Simulation summary

binary-encounter-Bethe (BEB) theory on G0W0 levels//ωB97X-D3(BJ) predicts that gaseous hmds (name: bis(trimethylsilyl)aminyl radical) (remark: not checked against measurements) has a total electron-impact ionization cross section at 10 eV of 0.0999 Å², a total electron-impact ionization cross section at 12 eV of 0.860 Å², a total electron-impact ionization cross section at 15 eV of 3.65 Å², a total electron-impact ionization cross section at 20 eV of 10.5 Å², a total electron-impact ionization cross section at 30 eV of 20.0 Å² and a total electron-impact ionization cross section at 50 eV of 27.1 Å².
a mean-field microkinetic model on optB88-vdW//rev-vdW-DF2 (worse than guessing on published processes) gives thermal ALD of Cu on Cu(111) from Cu(P(CH3)3)(acac), then O3, then H2 (doses: 10 Pa for 2 s then 100 Pa for 10 s then 100 Pa for 10 s, with 5 s purges, acac: acetylacetonate) (remark: this model missed its lab check; the model has no sink for the precursor's carbon, so any that stays limits growth; saturation is unsure, as dense layers rebuild the surface; unlimited, CVD-like growth from an endless supply of gas, with solid C favoured) a net Cu GPC at 100 °C of 2000 atoms/nm², a net Cu GPC at 200 °C of 75000 atoms/nm², a net Cu GPC at 300 °C of 3900 atoms/nm² and a net Cu GPC at 400 °C of 690 atoms/nm².
PBEsol on r²SCAN geometries predicts that interstitial cobalt at an extrinsic stacking fault (ESF) on the (111) plane of germanium (Fd-3m) (charge state +1) (remark: not checked against measurements) has a segregation energy E<sub>seg</sub> for the most favourable site at or adjacent to the fault (negative for binding) of -0.040 eV.
ωB97M-V/SMD//B3LYP-D4 predicts that the attack of two HF molecules in water that cleaves the Si–N bond of Si(CH<sub>3</sub>)<sub>2</sub>(NH<sub>2</sub>)-NHSiH<sub>3</sub> (a molecular model of SiCN) (explicit solvation by 3 extra waters, 1 molar etchant in preassociated form, associative channel) (remark: this method missed its lab check) has an electronic energy change on forming the reactant complex from the isolated reactants of -89.3 kJ mol⁻¹, an electronic energy of the first transition structure (Si–F formation accompanied by H transfer) measured from the reactants at infinite separation of -60.7 kJ mol⁻¹, a ΔE<sub>el</sub> (separated reactants → INT1 adduct) of -111.3 kJ mol⁻¹, an electronic energy of TS2 (2 H transfers) relative to the separated reactants of -80.6 kJ mol⁻¹, an electronic energy of the second intermediate (adduct) relative to the isolated reactants of -115.7 kJ mol⁻¹ and a third-step (Si–N bond scission) transition-state electronic energy relative to the reactants at infinite separation of -91.6 kJ mol⁻¹.
rev-vdW-DF2 gives the band of the Si-O stretch of OH bonded to Hf and Si (one mode per cell) at the reacting site after the step O-HfCl(OH)2* + H2O → O-Hf(OH)3* + HCl (earlier: HfCl4 binds at O-H and loses Cl as HCl, then H2O replaces the grafted group's Cl with OH, releasing HCl (twice)) on OH-terminated α-cristobalite SiO<sub>2</sub>(101) with 4.9 single Si-OH groups per nm² (computational cell 1.6 nm² in area) (remark: not checked against measurements; the product may have lower forms) an I<sub>IR</sub> per cell (E ⊥ surface) of 26 km/mol.
RPBE ΔSCF on r²SCAN+rVV10 geometries predicts that a surface Ta atom (bonded to 5 N and H; 0.7 Å below the adsorbate-free surface's top heavy atom) beside intact adsorbed Sn(NMe2)4 on clean, distorted cubic TaN(100) surface (adsorbate coverage of 0.65 per nm²) (remark: its lab check passed, but had no case like this; the thin slab distorts; the surface is metastable, as it has a lower form; the slab is probably too thin, so it may be 0.4 eV off; at best metastable, as a reacted form is lower) has a Ta 4f7/2 core-level shift with respect to the substrate line of -0.28 eV.
r²SCAN ΔSCF on HSE06 geometries gives an added S atom (bonded to 1 H at 1.33 Å and 1 Si at 2.13 Å with an angle of 93°; 0.4 Å into the amorphous Si4O5N2 from the interface) at a Si dangling bond (backed by three Si, a model of the Pb1 centre) with added SH (charge 0; 0.4 Å into the Si from the interface) in a stack of Si<sub>4</sub>O<sub>5</sub>N<sub>2</sub>/Si(001) (remark: atoms' shifts narrowly missed their lab check; one small model of the interface) a S 2p3/2 BE (vs. Si VBM, calibrated to one measured peak) of 161.71 eV.
r2SCAN meta-GGA predicts that interstitial H next to interstitial O in HfO2 (Pca21) (charge -1, at a 3-fold site of O, C1 symmetry, local vibrational mode: the 2nd highest of 3, a bend or wag of H across its bond to O) has a vibrational frequency in the harmonic approximation of 1110 cm-1 and a harmonic frequency ω with the defect oxygen atom labeled as ¹⁸O instead of ¹⁶O of 1107 cm-1.
r²SCAN ΔSCF predicts that a defect pair of a Mg-for-Al substitution and a La-for-Al substitution in corundum (aluminum oxide) (charge -1, atom: Mg with 6 O at 1.91 to 2.14 Å, part of the defect) (remark: such values missed their lab check, which had only other elements; the frozen core may make Mg's shifts 10 to 20% too large) has a Mg 2p binding energy minus that of magnesium substituting for aluminum in charge state -1 of 0.12 eV, an initial-state contribution to the Mg 2p core-level shift relative to substitutional Mg on the Al site in charge state -1 of 0.15 eV and a Mg 2p XPS shift due to final-state effects (referenced to magnesium substituting for aluminum in the -1 charge state) of -0.03 eV.
r²SCAN+rVV10 gives a shorted thin-film capacitor of wurtzite-structured AlN(0001) with Ti-terminated TiN(111) as top and bottom electrodes (8 cation planes thick, rock-salt TiN strained to fit the film, abrupt single-domain model, with 1 N added for each outermost cation at its top interface, polarized toward the top interface, at the interface that the polarization points toward) (remark: not checked against measurements) a height of the first electrode layer above the film's outermost cations of 2.85 angstrom, a buckling of the first electrode layer of 0.00 angstrom, a σ<sub>Bader</sub> (electrode half next to the interface) of 14.08 e/nm², an avg. Bader charge, outermost film N of -2.07 e and a largest outward offset of the film's N from its terminal cation layer of 1.88 angstrom.
r²SCAN+rVV10 on r²SCAN geometries predicts that the recoil ejection of ZrF from the surface of fluorinated monoclinic ZrO2(-111), with 18.0 F per nm² (kick along the outward normal to the group ZrF as a whole with ligands that it shared with its neighbours, which has 3 Zr-O, 3 Zr-F and 1 F-Zr bonds to the surface and whose Zr lies 2.30 Å below the highest atom, 1.33 nm² cell at 0 K) (remark: not checked against measurements) has an energy cost of removing a neutral ZrF group with both fragment and surface held rigid of 19.08 eV.
r²SCAN+rVV10 predicts that a freestanding ZrO<sub>2</sub> membrane with (010) faces and 6 cation layers, derived from the polar oIII polymorph (Pca2_1) (polar axis c, 2×1 cell, bare surfaces, 1 Ti substituting for Zr per 54 Å² cell, dopants in the second cation layer) (remark: not checked against measurements) has a mean Ti ECoN of 5.7, a mean Ti bond distance of 1.953 angstrom, an average Bader charge on the titanium atoms of 2.33 e and an average change in bond vectors far from the dopants of 0.02 angstrom.